Cd4Te3Se (Pmm2)
functional: HSE06
smallest HSE06 direct gap between the first and second conduction bands near the band edge (up to 5 eV): 1.82 eV

I222 Ag2BaSnS4(001) covered by Pm-3m FeNi3(100)
functional: r2SCAN+rVV10
remark: this method failed a lab check: work of separation
separation work: 2.37 J m-2